GGA-PBEsol gives CCl4Pb4 (space group I4/mmm, no. 139) (remark: doubtful) a density of electronic states g(E) within roughly 0.2 eV on either side of the Fermi level of 0.276 states/eV per atom.
r²SCAN gives NiAs-type PtSb (space group P63/mmc) a density of electronic states g(E) within roughly 0.2 eV on either side of the Fermi level of 0.447 states/eV per atom and a mean Fermi speed of 7.766 10⁵ m/s.
GGA-PBE gives Ag3Au3Sn2 (space group R-3m, no. 166) a density of electronic states g(E) within roughly 0.2 eV on either side of the Fermi level of 0.259 states/eV per atom.
DFT-LDA predicts that Pb2ZrNbO6 (space group Fm-3m) has a density of electronic states g(E) within roughly 0.2 eV on either side of the Fermi level of 0.393 states/eV per atom.
TPSS gives Cd2SeSnTe2 (space group P-3m1, no. 164) a density of electronic states g(E) within roughly 0.2 eV on either side of the Fermi level of 0.156 states/eV per atom.
DFT-LDA predicts that BeAl (space group P-6m2) has a density of electronic states g(E) within roughly 0.2 eV on either side of the Fermi level of 0.390 states/eV per atom and a mean Fermi speed of 11.28 10⁵ m/s.
DFT-LDA predicts that In3Sb (space group Pmm2, no. 25) ((100)-plane biaxial strain: -3.6%, cell clamped out of plane) (remark: doubtful) has a density of electronic states g(E) within roughly 0.2 eV on either side of the Fermi level of 0.480 states/eV per atom, a mean Fermi speed of 8.446 10⁵ m/s and a strain energy of 27.49 meV per atom.
GGA-PBEsol predicts that AgFeO2 (space group R-3m, no. 166) (uniaxial strain ∥ [1-100]: +1.5%) has a density of electronic states g(E) within roughly 0.2 eV on either side of the Fermi level of 0.822 states/eV per atom, a mean Fermi speed of 1.235 10⁵ m/s, a spin polarization near the Fermi level of -89.36 %, a largest single-site spin moment (m_max) of 1.042 μB, a strain energy of 0.405 meV per atom and a σ (uniaxial, tension positive) of 1.472 GPa.